Formula  Symmetry  Case  Theory  Remark  Result
CuIrB  Fdd2, #43  r2SCAN-relaxed structure, c < a < b  r2SCAN + Boltzmann transport with a constant relaxation time  this method missed its lab check on Hall coefficients for a constant mean free path  ordinary Hall coefficient for B ∥ a and ω$_{cτ}$ ≪ 1 at 295 K (R$_{H}$ < 0 for electrons) 2.66 ×10⁻¹⁰ m³/C; weak-field ordinary Hall coefficient at 295 K with the magnetic field along the b axis -3.79 ×10⁻¹⁰ m³/C; normal Hall coefficient at 295 K in a weak magnetic field parallel to c (negative for n-type conduction) 3.88 ×10⁻¹⁰ m³/C; directional mean of the ordinary Hall coefficient for ω$_{cτ}$ ≪ 1 at 295 K (R$_{H}$ < 0 for electrons) 0.919 ×10⁻¹⁰ m³/C
Cu$_{5}$K$_{2}$Te$_{5}$  Cmcm, #63  relaxed using the r2SCAN functional, a the shortest axis and c the longest  LAK + Boltzmann transport with a constant relaxation time  the same calculation in r2SCAN missed its lab check on Hall coefficients for a constant mean free path; without dispersion, so weakly bound layers or chains may lie too far apart; a component's sign depends on the scattering that is assumed; may not be converged; so anisotropic that a polycrystal's value can lie far from the mean; numerically unsure, as it hardly conducts in one direction  ordinary Hall coefficient for B ∥ a and ω$_{cτ}$ ≪ 1 at 295 K (R$_{H}$ < 0 for electrons) -38.6 ×10⁻¹⁰ m³/C; weak-field ordinary Hall coefficient at 295 K with the magnetic field along the b axis 20.5 ×10⁻¹⁰ m³/C; normal Hall coefficient at 295 K in a weak magnetic field parallel to c (negative for n-type conduction) -5.37 ×10⁻¹⁰ m³/C; directional mean of the ordinary Hall coefficient for ω$_{cτ}$ ≪ 1 at 295 K (R$_{H}$ < 0 for electrons) -7.82 ×10⁻¹⁰ m³/C
SnZnLa  P6$_{3}$/mmc, #194  r²SCAN geometry  HSE06 + Boltzmann transport with a constant relaxation time  the same calculation in r2SCAN missed its lab check on Hall coefficients for a constant mean free path; the mean Hall coefficient's sign depends on the scattering that is assumed  ordinary Hall coefficient for B ∥ a and ω$_{cτ}$ ≪ 1 at 295 K (R$_{H}$ < 0 for electrons) 8.60 ×10⁻¹⁰ m³/C; normal Hall coefficient at 295 K in a weak magnetic field parallel to c (negative for n-type conduction) 26.6 ×10⁻¹⁰ m³/C; directional mean of the ordinary Hall coefficient for ω$_{cτ}$ ≪ 1 at 295 K (R$_{H}$ < 0 for electrons) 14.6 ×10⁻¹⁰ m³/C
molybdenum phosphide (MoP)  P$\bar{6}$m2, #187  r²SCAN geometry  r2SCAN + Boltzmann transport with a constant relaxation time  this method missed its lab check on Hall coefficients for a constant mean free path; the mean Hall coefficient's sign depends on the scattering that is assumed  ordinary Hall coefficient for B ∥ a and ω$_{cτ}$ ≪ 1 at 295 K (R$_{H}$ < 0 for electrons) 1.00 ×10⁻¹⁰ m³/C; normal Hall coefficient at 295 K in a weak magnetic field parallel to c (negative for n-type conduction) -3.25 ×10⁻¹⁰ m³/C; directional mean of the ordinary Hall coefficient for ω$_{cτ}$ ≪ 1 at 295 K (R$_{H}$ < 0 for electrons) -0.415 ×10⁻¹⁰ m³/C
Sn$_{2}$Ni$_{2}$La  P4/nmm, #129  r²SCAN geometry  r2SCAN with spin–orbit coupling + Boltzmann transport with a constant relaxation time  the same calculation in r2SCAN missed its lab check on Hall coefficients for a constant mean free path  ordinary Hall coefficient for B ∥ a and ω$_{cτ}$ ≪ 1 at 295 K (R$_{H}$ < 0 for electrons) 2.92 ×10⁻¹⁰ m³/C; normal Hall coefficient at 295 K in a weak magnetic field parallel to c (negative for n-type conduction) -1.24 ×10⁻¹⁰ m³/C; directional mean of the ordinary Hall coefficient for ω$_{cτ}$ ≪ 1 at 295 K (R$_{H}$ < 0 for electrons) 1.53 ×10⁻¹⁰ m³/C
C14 Laves phase Os$_{2}$Lu  -  r²SCAN geometry  PBEsol + Boltzmann transport with a constant relaxation time  the same calculation in r2SCAN missed its lab check on Hall coefficients for a constant mean free path; a component's sign depends on the scattering that is assumed; so anisotropic that a polycrystal's value can lie far from the mean  ordinary Hall coefficient for B ∥ a and ω$_{cτ}$ ≪ 1 at 295 K (R$_{H}$ < 0 for electrons) 1.11 ×10⁻¹⁰ m³/C; normal Hall coefficient at 295 K in a weak magnetic field parallel to c (negative for n-type conduction) -1.67 ×10⁻¹⁰ m³/C; directional mean of the ordinary Hall coefficient for ω$_{cτ}$ ≪ 1 at 295 K (R$_{H}$ < 0 for electrons) 0.184 ×10⁻¹⁰ m³/C
NaCl-type lutetium monotelluride  -  r²SCAN geometry  PBEsol + Boltzmann transport with a constant mean free path  the same calculation in r2SCAN missed its lab check; without dispersion, so weakly bound layers or chains may lie too far apart; the lattice has imaginary phonons at 295 K in one or more functionals  295 K ordinary Hall coeff. (low field, − for electrons, + for holes) -2.58 ×10⁻¹⁰ m³/C
LaRu2Al2B  P4/mmm  r2SCAN structure  LAK + Boltzmann transport with a constant mean free path  the same calculation in r2SCAN missed its lab check  ordinary Hall coefficient for B ∥ a and ω$_{cτ}$ ≪ 1 at 295 K (R$_{H}$ < 0 for electrons) 8.31 ×10⁻¹⁰ m³/C; normal Hall coefficient at 295 K in a weak magnetic field parallel to c (negative for n-type conduction) 1.65 ×10⁻¹⁰ m³/C; directional mean of the ordinary Hall coefficient for ω$_{cτ}$ ≪ 1 at 295 K (R$_{H}$ < 0 for electrons) 6.09 ×10⁻¹⁰ m³/C
InAu$_{2}$Zr$_{2}$  P4/mbm, #127  r²SCAN geometry  r2SCAN + Boltzmann transport with a constant relaxation time  this method missed its lab check on Hall coefficients for a constant mean free path; a component's sign depends on the scattering that is assumed; so anisotropic that a polycrystal's value can lie far from the mean  ordinary Hall coefficient for B ∥ a and ω$_{cτ}$ ≪ 1 at 295 K (R$_{H}$ < 0 for electrons) -1.15 ×10⁻¹⁰ m³/C; normal Hall coefficient at 295 K in a weak magnetic field parallel to c (negative for n-type conduction) -10.0 ×10⁻¹⁰ m³/C; directional mean of the ordinary Hall coefficient for ω$_{cτ}$ ≪ 1 at 295 K (R$_{H}$ < 0 for electrons) -4.11 ×10⁻¹⁰ m³/C
YCuAs2  P4/nmm  r2SCAN structure  LAK + Boltzmann transport with a constant mean free path  the same calculation in r2SCAN missed its lab check; the mean Hall coefficient's sign depends on the scattering that is assumed; so anisotropic that a polycrystal's value can lie far from the mean; numerically unsure, as it hardly conducts in one direction  ordinary Hall coefficient for B ∥ a and ω$_{cτ}$ ≪ 1 at 295 K (R$_{H}$ < 0 for electrons) 0.391 ×10⁻¹⁰ m³/C; normal Hall coefficient at 295 K in a weak magnetic field parallel to c (negative for n-type conduction) 2.33 ×10⁻¹⁰ m³/C; directional mean of the ordinary Hall coefficient for ω$_{cτ}$ ≪ 1 at 295 K (R$_{H}$ < 0 for electrons) 1.04 ×10⁻¹⁰ m³/C
RhSr$_{2}$  Fm$\bar{3}$m, #225  r²SCAN geometry  r2SCAN + Boltzmann transport with a constant mean free path  this method missed its lab check; the lattice has imaginary phonons at 295 K in one or more functionals  295 K ordinary Hall coeff. (low field, − for electrons, + for holes) -1.04 ×10⁻¹⁰ m³/C
CoSn-type PbRh  -  r²SCAN geometry  r2SCAN + Boltzmann transport with a constant relaxation time  this method missed its lab check on Hall coefficients for a constant mean free path; so anisotropic that a polycrystal's value can lie far from the mean  ordinary Hall coefficient for B ∥ a and ω$_{cτ}$ ≪ 1 at 295 K (R$_{H}$ < 0 for electrons) 2.79 ×10⁻¹⁰ m³/C; normal Hall coefficient at 295 K in a weak magnetic field parallel to c (negative for n-type conduction) -12.2 ×10⁻¹⁰ m³/C; directional mean of the ordinary Hall coefficient for ω$_{cτ}$ ≪ 1 at 295 K (R$_{H}$ < 0 for electrons) -2.20 ×10⁻¹⁰ m³/C
Ga$_{3}$Rh  P4$_{2}$/mnm, #136  r²SCAN geometry  HSE06 + Boltzmann transport with a constant mean free path  the same calculation in r2SCAN missed its lab check; a component's sign depends on the scattering that is assumed  ordinary Hall coefficient for B ∥ a and ω$_{cτ}$ ≪ 1 at 295 K (R$_{H}$ < 0 for electrons) 8.04 ×10⁻¹⁰ m³/C; normal Hall coefficient at 295 K in a weak magnetic field parallel to c (negative for n-type conduction) -26.2 ×10⁻¹⁰ m³/C; directional mean of the ordinary Hall coefficient for ω$_{cτ}$ ≪ 1 at 295 K (R$_{H}$ < 0 for electrons) -3.36 ×10⁻¹⁰ m³/C
vulcanite copper monotelluride  -  relaxed using the r2SCAN functional, a the shortest axis and c the longest  PBEsol + Boltzmann transport with a constant relaxation time  the same calculation in r2SCAN missed its lab check on Hall coefficients for a constant mean free path; without dispersion, so weakly bound layers or chains may lie too far apart; the lattice has imaginary phonons at 295 K in one or more functionals; so anisotropic that a polycrystal's value can lie far from the mean; numerically unsure, as it hardly conducts in one direction  ordinary Hall coefficient for B ∥ a and ω$_{cτ}$ ≪ 1 at 295 K (R$_{H}$ < 0 for electrons) -7.33 ×10⁻¹⁰ m³/C; weak-field ordinary Hall coefficient at 295 K with the magnetic field along the b axis -6.02 ×10⁻¹⁰ m³/C; normal Hall coefficient at 295 K in a weak magnetic field parallel to c (negative for n-type conduction) 1.20 ×10⁻¹⁰ m³/C; directional mean of the ordinary Hall coefficient for ω$_{cτ}$ ≪ 1 at 295 K (R$_{H}$ < 0 for electrons) -4.05 ×10⁻¹⁰ m³/C
Ni$_{4}$Ti$_{3}$  R$\bar{3}$, #148  r²SCAN geometry  r2SCAN + Boltzmann transport with a constant mean free path  this method missed its lab check  ordinary Hall coefficient for B ∥ a and ω$_{cτ}$ ≪ 1 at 295 K (R$_{H}$ < 0 for electrons) 2.52 ×10⁻¹⁰ m³/C; normal Hall coefficient at 295 K in a weak magnetic field parallel to c (negative for n-type conduction) 2.42 ×10⁻¹⁰ m³/C; directional mean of the ordinary Hall coefficient for ω$_{cτ}$ ≪ 1 at 295 K (R$_{H}$ < 0 for electrons) 2.49 ×10⁻¹⁰ m³/C
AlScNi$_{2}$  Fm$\bar{3}$m, #225  -  RPBE + Boltzmann transport with electron-phonon scattering  the same calculation in r2SCAN missed its lab check on Hall coefficients for a constant mean free path  295 K ordinary Hall coeff. (low field, − for electrons, + for holes) 1.49 ×10⁻¹⁰ m³/C; phonon-limited Hall mobility μ$_{H}$ at 295 K 11 cm² V⁻¹ s⁻¹